LC-ωPBE-D3(BJ)/SMD//B3LYP-D4 with no outer waters run on aqueous conversion of [Mn(C3H2O4)2(H2O)2]²⁻ (octahedral, sextet, ligand bound by 4 carboxyl O) to [Mn(C3H2O4)2(H2O)]²⁻ (trigonal bipyramidal, sextet, ligand bound by 4 carboxyl O), balanced by liquid water; ligand, in any protonation state: malonate (remark: not checked against measurements) finished: standard Gibbs free energy change at 25 °C = -0.9 kJ mol⁻¹
r2SCAN-D4/SMD//B3LYP-D4 with no outer waters run on aqueous conversion of [Ba(HO2)(H2O)8]⁺ (capped square antiprismatic, singlet, ligand bound by 1 OH, protonated at coordinated O) to [Ba(HO2)(H2O)8]⁺ (capped square antiprismatic, singlet, ligand bound by 1 O, protonated at O), ligand, in any protonation state: peroxide (remark: not checked against measurements) finished: standard Gibbs free energy change at 25 °C = 5.2 kJ mol⁻¹
LC-ωPBE-D3(BJ)/SMD//B3LYP-D4 with no outer waters run on aqueous conversion of [Sn(NO3)2(H2O)2] (roughly pentagonal pyramidal, singlet, ligand bound by 4 O) to [Sn(NO3)2(H2O)3] (square pyramidal, singlet, ligand bound by 2 O), balanced by liquid water; ligand, in any protonation state: nitrate (remark: not checked against measurements) finished: standard Gibbs free energy change at 25 °C = 8.9 kJ mol⁻¹
LC-ωPBE-D3(BJ)/SMD//B3LYP-D4 with no outer waters run on aqueous conversion of [InBr2(H2O)4]⁺ (octahedral, singlet) to [InBr2(H2O)5]⁺ (pentagonal bipyramidal, singlet), mass-balanced with liquid-phase water (remark: not checked against measurements) finished: standard Gibbs free energy change at 25 °C = 30.8 kJ mol⁻¹
r2SCAN-D4/SMD//B3LYP-D4 with no outer waters run on aqueous conversion of [TaOF2(OH)2(H2O)]⁻ (distorted octahedral, singlet) to [TaF2(OH)4]⁻ (octahedral, singlet), mass-balanced with liquid-phase water (remark: not checked against measurements) finished: standard Gibbs free energy change at 25 °C = -0.4 kJ mol⁻¹
LC-ωPBE-D3(BJ)/SMD//B3LYP-D4 with no outer waters run on the aqueous conversion of [Ti(NH3)(OH)4(H2O)] (distorted octahedral, singlet) to [TiO(NH3)(OH)2] (tetrahedral, singlet), balanced by liquid water (remark: not checked against measurements) finished: standard Gibbs free energy change at 25 °C = -9.1 kJ mol⁻¹
PBE0-D3(BJ)/SMD//B3LYP-D4 with no outer waters run on aqueous conversion of [Nb(O2)3(H2O)2]⁻ (roughly dodecahedral, singlet, ligand bound by 6 O) to [Nb(O2)3(H2O)]⁻ (capped octahedral, singlet, ligand bound by 6 O), balanced by liquid water; ligand, in any protonation state: peroxide (remark: not checked against measurements) finished: standard Gibbs free energy change at 25 °C = -15.0 kJ mol⁻¹
r2SCAN-D4/SMD//B3LYP-D4 with no outer waters run on aqueous conversion of [Sn(C6H5O2)(H2O)2]⁺ (distorted seesaw, singlet, ligand bound by 1 phenolic O and 1 phenolic OH, protonated at coordinated phenolic O) to [Sn(C6H5O2)(H2O)3]⁺ (seesaw, singlet, ligand bound by 1 phenolic O, protonated at phenolic O), balanced by liquid water; ligand, in any protonation state: catecholate (remark: not checked against measurements) finished: standard Gibbs free energy change at 25 °C = 17.3 kJ mol⁻¹
r2SCAN-D4/SMD//B3LYP-D4 with no outer waters run on aqueous conversion of [Ru(NH3)4(H2O)2]⁴⁺ (octahedral, triplet) to [Ru(NH3)4(H2O)3]⁴⁺ (capped trigonal prismatic, singlet), mass-balanced with liquid-phase water (remark: not checked against measurements) finished: standard Gibbs free energy change at 25 °C = 29.7 kJ mol⁻¹
ωB97M-V/SMD//B3LYP-D4 with 12 explicit outer waters and a learned potential's vibrations run on aqueous conversion of [Cu(C2H3O3)(H2O)] (T-shaped, singlet, ligand bound by 1 alcohol OH and 1 carboxyl O, protonated at coordinated alcohol O) to [Cu(C2H3O3)(H2O)2] (T-shaped, singlet, ligand bound by 1 carboxyl O, protonated at alcohol O), balanced by liquid water; ligand, in any protonation state: glycolate (remark: not checked against measurements; unsure by about 10 kJ/mol) finished: standard Gibbs free energy change at 25 °C = 9.0 kJ mol⁻¹
PBE0-D3(BJ)/SMD//B3LYP-D4 with no outer waters run on aqueous conversion of [Hg(SO4)2(H2O)4]²⁻ (octahedral, singlet, ligand bound by 2 sulfuryl O) to [Hg(SO4)2(H2O)2]²⁻ (seesaw, singlet, ligand bound by 2 sulfuryl O), balanced by liquid water; ligand, in any protonation state: sulfate (remark: not checked against measurements) finished: standard Gibbs free energy change at 25 °C = -14.3 kJ mol⁻¹
PBE0-D3(BJ)/SMD//B3LYP-D4 with no outer waters run on the aqueous conversion of [Ti(NH3)(H2O)6]⁴⁺ (capped trigonal prismatic, singlet) to [Ti(NH3)(H2O)7]⁴⁺ (square antiprismatic, singlet), balanced by liquid water (remark: not checked against measurements) finished: standard Gibbs free energy change at 25 °C = 9.4 kJ mol⁻¹
ωB97M-V/SMD//B3LYP-D4 with no outer waters run on aqueous conversion of [TaO(H2SiO4)(OH)3(H2O)]²⁻ (distorted octahedral, singlet, ligand bound by 1 O, protonated at O ×2) to [TaO(H2SiO4)(OH)3]²⁻ (octahedral, singlet, ligand bound by 2 O, protonated at O ×2), balanced by liquid water; ligand, in any protonation state: silicate (remark: not checked against measurements) finished: standard Gibbs free energy change at 25 °C = 1.2 kJ mol⁻¹
ωB97M-V/SMD//B3LYP-D4 with no outer waters run on aqueous conversion of [Sn(H3SiO4)2(H2O)2] (seesaw, singlet, ligand bound by 2 O, protonated at O ×6) to [Sn(H3SiO4)2(H2O)] (trigonal pyramidal, singlet, ligand bound by 2 O, protonated at O ×6), balanced by liquid water; ligand, in any protonation state: silicate (remark: not checked against measurements) finished: standard Gibbs free energy change at 25 °C = -3.1 kJ mol⁻¹
ωB97M-V/SMD//B3LYP-D4 with no outer waters run on aqueous conversion of [Ce(C6H6O7)(H2O)6]⁺ (capped square antiprismatic, doublet, ligand bound by 1 alcohol OH and 2 carboxyl O, protonated at carboxyl O and coordinated alcohol O) to [Ce(C6H6O7)(H2O)5]⁺ (square antiprismatic, doublet, ligand bound by 1 alcohol OH and 2 carboxyl O, protonated at carboxyl O and coordinated alcohol O), balanced by liquid water; ligand, in any protonation state: citrate (remark: not checked against measurements) finished: standard Gibbs free energy change at 25 °C = 14.2 kJ mol⁻¹
PBE0-D3(BJ)/SMD//B3LYP-D4 with no outer waters run on aqueous conversion of [Fe(C2H3N3)2(H2O)4]²⁺ (octahedral, quintet, ligand bound by 2 ring N, protonated at ring N ×2) to [Fe(C2H3N3)2(H2O)3]²⁺ (trigonal bipyramidal, quintet, ligand bound by 2 ring N, protonated at ring N ×2), balanced by liquid water; ligand, in any protonation state: 1,2,4-triazole (remark: not checked against measurements) finished: standard Gibbs free energy change at 25 °C = 0.9 kJ mol⁻¹
PBE0-D3(BJ)/SMD//B3LYP-D4 with no outer waters run on aqueous conversion of [Cu(NH3)4(H2O)]³⁺ (square pyramidal, singlet) to [Cu(NH3)4(H2O)2]³⁺ (octahedral, triplet), mass-balanced with liquid-phase water (remark: not checked against measurements) finished: standard Gibbs free energy change at 25 °C = 21.4 kJ mol⁻¹
PBE0-D3(BJ)/SMD//B3LYP-D4 with no outer waters run on the aqueous conversion of [Ce(SO4)(H2O)7]²⁺ (tricapped trigonal prismatic, singlet, ligand bound by 2 sulfuryl O) to [Ce(SO4)(H2O)7]²⁺ (square antiprismatic, singlet, ligand bound by 1 sulfuryl O), ligand, in any protonation state: sulfate (remark: not checked against measurements) finished: standard Gibbs free energy change at 25 °C = -6.5 kJ mol⁻¹
ωB97M-V/SMD//B3LYP-D4 with 12 explicit outer waters and a learned potential's vibrations run on aqueous conversion of [Bi(C6H4O2)(OH)(H2O)2] (square pyramidal, singlet, ligand bound by 2 phenolic O) to [Bi(C6H4O2)(OH)(H2O)] (seesaw, singlet, ligand bound by 2 phenolic O), balanced by liquid water; ligand, in any protonation state: catecholate (remark: not checked against measurements; unsure by about 10 kJ/mol) finished: standard Gibbs free energy change at 25 °C = 14.0 kJ mol⁻¹
LC-ωPBE-D3(BJ)/SMD//B3LYP-D4 with no outer waters run on aqueous conversion of [MoO2(C4H4O5)(OH)(H2O)]⁻ (distorted octahedral, singlet, ligand bound by 1 alcohol O and 1 carboxyl O, protonated at carboxyl O) to [MoO2(C4H4O5)(OH)]⁻ (trigonal bipyramidal, singlet, ligand bound by 1 alcohol O and 1 carboxyl O, protonated at carboxyl O), balanced by liquid water; ligand, in any protonation state: L-malate (remark: not checked against measurements) finished: standard Gibbs free energy change at 25 °C = -6.9 kJ mol⁻¹
r2SCAN-D4/SMD//B3LYP-D4 with no outer waters run on the aqueous conversion of [MoO2(C3H2O4)(C3H3O4)(H2O)]⁻ (distorted octahedral, singlet, ligand bound by 3 carboxyl O, protonated at carboxyl O) to [MoO2(C3H3O4)2(OH)]⁻ (octahedral, singlet, ligand bound by 3 carboxyl O, protonated at carboxyl O ×2), balanced by liquid water; ligand, in any protonation state: malonate (remark: not checked against measurements) finished: standard Gibbs free energy change at 25 °C = -3.1 kJ mol⁻¹
ωB97M-V/SMD//B3LYP-D4 with no outer waters run on aqueous conversion of [Ni(HO2)(H2O2)(O2)(H2O)3] (octahedral, quartet, ligand bound by 2 O and 1 OH, protonated at O ×2 and coordinated O) to [Ni(HO2)(H2O2)(O2)(H2O)2] (octahedral, doublet, ligand bound by 3 O and 1 OH, protonated at O ×2 and coordinated O), balanced by liquid water; ligand, in any protonation state: peroxide (remark: not checked against measurements; a ligand is largely a radical, so the oxidation state is only formal) finished: standard Gibbs free energy change at 25 °C = 20.1 kJ mol⁻¹
ωB97M-V/SMD//B3LYP-D4 with 12 explicit outer waters and a learned potential's vibrations run on aqueous conversion of [Pt(CH2N5)(OH)(H2O)2] (square planar, singlet, ligand bound by 1 ring N) to [Pt(CH3N5)(OH)2(H2O)] (square planar, singlet, ligand bound by 1 ring N, protonated at ring N), balanced by liquid water; ligand, in any protonation state: 5-aminotetrazolate (remark: not checked against measurements; unsure by about 10 kJ/mol) finished: standard Gibbs free energy change at 25 °C = 8.0 kJ mol⁻¹
ωB97M-V/SMD//B3LYP-D4 with no outer waters run on aqueous conversion of [Ce(C3H6NO2)(H2O)7]²⁺ (capped square antiprismatic, doublet, ligand bound by 1 amine N and 1 carboxyl O) to [Ce(C3H6NO2)(H2O)7]²⁺ (dodecahedral, doublet, ligand bound by 1 carboxyl O), ligand, in any protonation state: L-alaninate (remark: not checked against measurements) finished: standard Gibbs free energy change at 25 °C = 13.9 kJ mol⁻¹